Computed values

Calculations on ordered Ba0.5Sr0.5F (No. 166) with PET-MAD-S 1.6 (machine-learned potential) yield a bulk modulus of 36 GPa.
With MACE-MPA-0 (machine-learned potential), we obtain for Ru7Pt (Fmm2) a bulk modulus of 346 GPa.
Calculations on Ga2BAs3 (No. 156) with PET-OMAD-S (machine-learned potential) yield a bulk modulus of 80 GPa.
With PET-OMat-S+D3(BJ) (machine-learned potential), we obtain for chalcopyrite lithium gallium selenide a bulk modulus of 41 GPa.
Calculations on ordered CdAs0.25P1.75 (No. 3) with r2SCAN yield a bulk modulus of 52 GPa.
Calculations on ordered Zr0.5Ti1.5N (No. 38) with HSE06 yield a bulk modulus of 214 GPa.
Calculations on intermetallic BaSrPdMg (No. 160) with PBEsol yield a bulk modulus of 19 GPa.
Calculations on ordered GeS0.25Te0.75 (No. 166) with PET-OMAD-S (machine-learned potential) yield a bulk modulus of 56 GPa.
Calculations on wolframite-type gallium niobate with r2SCAN yield a bulk modulus of 216 GPa.
With HSE06, we obtain for Ga3Ge (Fm-3m) a bulk modulus of 60 GPa.
With PET-OMat-S (machine-learned potential), we obtain for SrCuIn (C2/m) a bulk modulus of 39 GPa.
Calculations on intermetallic FeGa (No. 191) with HSE06 yield a bulk modulus of 96 GPa.